Calculated properties

Zr2Pt3CuSi4 (space group P-4m2, tetragonal); r2SCAN; incompressibility 186 GPa
Fe3Rh (space group Fm-3m, cubic); r2SCAN; Rh atomic magnetic moment μ(Rh) 1.00 Bohr magnetons